DFT results

Calculations on a Zn atom (neighbours O at 1.95, 1.97, 2.01 and 2.03 Å; nearest metal Zn at 3.06 Å) in amorphous indium-zinc oxide (1:2 In:Zn) (defect-free quenched configuration #6) with LAK ΔSCF on r2SCAN geometries (remark: not checked against measurements; a learned potential made the glass) yield a core-level Zn 2p binding-energy shift (relative to its element's mean in the defect-free film) of -0.02 eV.